Formula & Space group & Case & Method & Calculated band gap [eV] \\
\hline
Ag$_2$CuAsTe$_4$ & I$\bar{4}$ & (110)-plane biaxial strain: +2%, cell clamped out of plane & DFT-PBEsol & 0.0 \\
ZrPtSi & Pnma & - & DFT-HSE06 & 0.0 \\